Ag2BeSnS4 (I-4, No. 82), wavelength: 1550 by at 1550 nm, r2SCAN carried to HSE06's gap by Miller's rule => largest effective nonlinear optical coefficient d_eff under phase matching at 1550 nm 0.00 pm/V, squared phase-matched non-linear coefficient over refractive index cubed at 1550 nm 0.00 pm²/V², d_powder(1550 nm) 28.53 pm/V, NLO coefficient d at 1550 nm for parallel fundamental and second-harmonic polarizations in the optimum orientation 38.97 pm/V